Computed values

Calculations on Hf(MeCp)2Me(OMe) adsorbed on bare β-Mo2N(001) (coverage 0.69 × 10¹⁴ cm⁻², molecular state) with vdW-DF2 (remark: the same calculation in r2SCAN+rVV10 missed its lab check; partly dissociated, with a bond stretched by over 18%; the surface is metastable, as it has a lower form) yield an electronic adsorption energy ΔE<sub>ads</sub>, exothermic negative of -0.82 eV.